Computed values

crystal & symmetry & method & result & experimental value \\
\hline
tetragonal Fe$_3$Co$_4$Al & I4$_1$/amd & r2SCAN & ρ 7.80 g/cc; signed distance to the hull of all other phases (positive above) -1 meV atom⁻¹; cohesive energy 4.87 eV atom⁻¹; density of states at the Fermi level 0.16 per eV per atom & - \\
tetragonal PbYO$_2$Br & I4mm & HSE06 & calculated minimum direct energy gap 4.07 eV & - \\
LiSrMg3Bi3 & R3m & HSEsol & net magnetic moment μ 0.00 μ_B/atom & - \\
orthorhombic ordered Cs$_{0.5}$Rb$_{0.5}$O & C222$_1$ & r2SCAN & atomic volume 24.2 A^3/atom & - \\
cuprostibite (dicopper antimonide) & - & r²SCAN+D4 & net magnetic moment μ 0.00 μ_B/atom & - \\
hexagonal Hf$_5$Al$_3$ & P6$_3$/mcm & r2SCAN & formation energy -0.34 eV atom⁻¹ & - \\
cubic ordered Cs$_{0.5}$K$_{0.5}$MgF$_3$ & Fm$\bar{3}$m & r²SCAN+rVV10 & net magnetic moment μ 0.00 μ_B/atom & - \\
Y3Mg2N4Cl & R-3m & r2SCAN & ρ 4.38 g/cc; signed distance to the hull of all other phases (positive above) 54 meV atom⁻¹; cohesive energy 5.30 eV atom⁻¹ & - \\
K2TaWO6 & I4/mmm & r2SCAN & modulus of rigidity (G) 135 GPa; Young modulus 334 GPa & - \\
rhombohedral NaNi$_3$GeS$_2$ & R$\bar{3}$m & r²SCAN+rVV10 & atomic volume 16.5 A^3/atom & - \\
tetragonal Ta$_5$Pd$_2$H$_5$ & I4mm & r2SCAN & atomic volume 10.7 A^3/atom & - \\
monoclinic vanadium(IV) oxide (VO$_2$) & C2/m & r²SCAN+U & formation energy -2.36 eV atom⁻¹ & V2O4 (P21/c): formation enthalpy -1427.2 kJ/mol (single crystal, 298.15 K, combustion calorimetry) \\
monoclinic LiFeS$_2$ & Cm & r2SCAN & ρ 2.64 g/cc; signed distance to the hull of all other phases (positive above) 37 meV atom⁻¹; cohesive energy 3.95 eV atom⁻¹ & - \\
orthorhombic LaAgAl & Pnma & r2SCAN & net magnetic moment μ 0.00 μ_B/atom & - \\
H3SBr & R3m & rev-vdW-DF2 & net magnetic moment μ 0.00 μ_B/atom & - \\
hexagonal TlBeF$_3$ & P$\bar{6}$2m & r²SCAN+rVV10 & formation energy -2.88 eV atom⁻¹ & - \\